At the r²SCAN+rVV10 level, the neutral point defect $\mathrm{V_{Cu}}$ in CdCu$_{2}$GeTe$_{3}$S (Cm) shows a change in total supercell magnetisation on introducing a vacancy of 0.00 Bohr magnetons.
According to r2SCAN meta-GGA, a neutral O vacancy in Ca3Sn2O7 (Cmc21) has a change in total supercell magnetisation on introducing a vacancy of 0.00 Bohr magnetons.
At the r2SCAN meta-GGA level, a neutral S vacancy in CuPdS2 (Pmna) shows a change in total supercell magnetisation on introducing a vacancy of 0.00 Bohr magnetons.
According to r2SCAN meta-GGA, the neutral point defect $\mathrm{V_{S}}$ in 1T-PtS$_{2}$ (P-3m1) has a change in total supercell magnetisation on introducing a vacancy of 0.00 Bohr magnetons.
According to r2SCAN meta-GGA, the neutral point defect $\mathrm{V_{Ga}}$ in Ga$_{3}$SiCN$_{3}$ (Pm) has a change in total supercell magnetisation on introducing a vacancy of 3 Bohr magnetons.
At the r2SCAN meta-GGA level, the neutral point defect $\mathrm{V_{N}}$ in MnCaNa$_{3}$N$_{3}$ (C2/m) shows a change in total supercell magnetisation on introducing a vacancy of 2.17 Bohr magnetons.
At the DFT (PBEsol) level, the neutral point defect $\mathrm{V_{N}}$ in antiperovskite InNi$_{3}$N shows a change in total supercell magnetisation on introducing a vacancy of 0.00 Bohr magnetons.
At the r2SCAN meta-GGA level, the neutral point defect $\mathrm{V_{O}}$ in WHfLi$_{2}$O$_{6}$ (R3) shows a change in total supercell magnetisation on introducing a vacancy of 0.00 Bohr magnetons.
According to r2SCAN meta-GGA, the neutral point defect $\mathrm{v_{C}}$ in V$_{2}$NbC$_{2}$ (R-3m) has a change in total supercell magnetisation on introducing a vacancy of 0.00 Bohr magnetons.
At the r²SCAN+rVV10 level, the neutral point defect $\mathrm{V_{In}}$ in In$_{2}$Bi$_{2}$Se$_{5}$ (P-3m1) shows a change in total supercell magnetisation on introducing a vacancy of 0.00 Bohr magnetons.
At the r2SCAN meta-GGA level, the neutral point defect $\mathrm{V_{Zn}}$ in ZnPd$_{3}$ (Pm-3m) shows a change in total supercell magnetisation on introducing a vacancy of 0.00 Bohr magnetons.
According to r2SCAN meta-GGA, the neutral point defect $\mathrm{V_{Zn}}$ in ZnCd$_{3}$Se$_{4}$ (P-43m) has a change in total supercell magnetisation on introducing a vacancy of 0.00 Bohr magnetons.
At the r²SCAN+rVV10 level, a neutral Te vacancy in defect chalcopyrite CdAl2Te4 (I-4) shows a change in total supercell magnetisation on introducing a vacancy of 0.00 Bohr magnetons.
According to r2SCAN meta-GGA, the neutral point defect $\mathrm{V_{Ba}}$ in Pd$_{5}$BaSb$_{2}$ (Immm) has a change in total supercell magnetisation on introducing a vacancy of 0.00 Bohr magnetons.
According to HSE06 hybrid DFT, the neutral point defect $\mathrm{V_{Te}}$ in SnCu$_{2}$Tl$_{2}$Te$_{4}$ (Fmm2) has a change in total supercell magnetisation on introducing a vacancy of 0.00 Bohr magnetons.
According to r²SCAN+rVV10, the neutral point defect $\mathrm{V_{S}}$ in BeHgS$_{2}$ (I-42d) has a change in total supercell magnetisation on introducing a vacancy of 0.00 Bohr magnetons.